Simulation summary

We ran PBE on Ta2CSi in R-3m and found that its frequency of the lowest Γ-point optical mode (negative values denote imaginary frequencies) is 116.2 cm^-1.
When hexagonal close-packed Zr ([11-20] axis strained uniaxially by +2%) is calculated with PBE, the frequency of the lowest Γ-point optical mode (negative values denote imaginary frequencies) is 75.89 cm^-1.
When tetragonal GeSc2Se2Te2 in I-4m2 is calculated with PET-MAD-S 1.6 (machine-learned potential), the frequency of the lowest Γ-point optical mode (negative values denote imaginary frequencies) is -97.00 cm^-1.
We ran PET-MAD-S 1.6 (machine-learned potential) on TaSi4C5 in P3m1 and found that its frequency of the lowest Γ-point optical mode (negative values denote imaginary frequencies) is 95.42 cm^-1.
We ran MACE-MPA-0 (machine-learned potential) on PbRu2NbO6 in P4/mmm and found that its frequency of the lowest Γ-point optical mode (negative values denote imaginary frequencies) is -279.8 cm^-1.
We ran MACE-MPA-0 (machine-learned potential) on tetragonal SrNbO2Te in P4/mmm and found that its frequency of the lowest Γ-point optical mode (negative values denote imaginary frequencies) is -297.5 cm^-1.
We ran r2SCAN on Ti2AlC MAX phase in P63/mmc (at a pressure of 12 GPa) and found that its frequency of the lowest Γ-point optical mode (negative values denote imaginary frequencies) is 111.5 cm^-1.
When hexagonal HfZrAl3C4 in P-6m2 is calculated with PET-OMat-S (machine-learned potential), the frequency of the lowest Γ-point optical mode (negative values denote imaginary frequencies) is 57.71 cm^-1.
We ran PET-OMAD-S (machine-learned potential) on trigonal BePbSSe in P3m1 and found that its frequency of the lowest Γ-point optical mode (negative values denote imaginary frequencies) is 41.25 cm^-1.
We ran PBE on trigonal Ga5AlP6 in P3m1 and found that its frequency of the lowest Γ-point optical mode (negative values denote imaginary frequencies) is 49.06 cm^-1 and its ⟨ε∞⟩ is 9.979.
When monoclinic ordered Cd0.25Mg0.75O in Cm is calculated with PET-OMat-S (machine-learned potential), the frequency of the lowest Γ-point optical mode (negative values denote imaginary frequencies) is 76.94 cm^-1.
We ran EAM (force field) on hcp Au in P63/mmc (strained +3.6% in shear between [1-100] and [0001]) and found that its frequency of the lowest Γ-point optical mode (negative values denote imaginary frequencies) is 48.26 cm^-1.
We ran PET-OMat-S (machine-learned potential) on tetragonal TlGaAl2Sb4 in P-4m2 and found that its frequency of the lowest Γ-point optical mode (negative values denote imaginary frequencies) is 31.52 cm^-1.
When 4H-Ge in P63/mmc (+3% biaxial strain in the (10-10) plane) is calculated with PET-MAD-S 1.6 (machine-learned potential), the frequency of the lowest Γ-point optical mode (negative values denote imaginary frequencies) is 49.88 cm^-1.
We ran LDA on WMoO6 in P4mm (at 1.5 GPa) and found that its frequency of the lowest Γ-point optical mode (negative values denote imaginary frequencies) is -791.0 cm^-1.
When InAlPAs in Pmn21 is calculated with PBE, the frequency of the lowest Γ-point optical mode (negative values denote imaginary frequencies) is 42.94 cm^-1.
When trigonal ZrSe2 in P-3m1 ([1-100] axis strained uniaxially by +2%) is calculated with GFN1-xTB (tight binding) (remark: doubtful: it relaxed to a cell whose proportions differ from the given one's by over 8%), the frequency of the lowest Γ-point optical mode (negative values denote imaginary frequencies) is 119.5 cm^-1.
We ran revPBE on anatase (TiO2) ([001] axis strained uniaxially by -2%) and found that its frequency of the lowest Γ-point optical mode (negative values denote imaginary frequencies) is 70.84 cm^-1.
We ran SevenNet-0 (machine-learned potential) on cubic CsPbCl3 in Pm-3m (biaxial ε∥ = +0.8%, (001) plane) and found that its frequency of the lowest Γ-point optical mode (negative values denote imaginary frequencies) is 17.99 cm^-1.
We ran PET-OMAD-S (machine-learned potential) on monoclinic Ge11C in Cm and found that its frequency of the lowest Γ-point optical mode (negative values denote imaginary frequencies) is 50.36 cm^-1.
When orthorhombic GeBi2Se2Te2 in Imm2 is calculated with PET-OMAD-S (machine-learned potential), the frequency of the lowest Γ-point optical mode (negative values denote imaginary frequencies) is -96.47 cm^-1.
We ran PET-OMat-S (machine-learned potential) on trigonal ScMn2Sb2 in P-3m1 and found that its frequency of the lowest Γ-point optical mode (negative values denote imaginary frequencies) is 65.13 cm^-1.
When trigonal CdGeNSb in P3m1 (with the lattice vectors of CdTiNSb) is calculated with PBE, the frequency of the lowest Γ-point optical mode (negative values denote imaginary frequencies) is 51.06 cm^-1.
When rhombohedral BiScO3 in R3c is calculated with PBE, the frequency of the lowest Γ-point optical mode (negative values denote imaginary frequencies) is 72.25 cm^-1.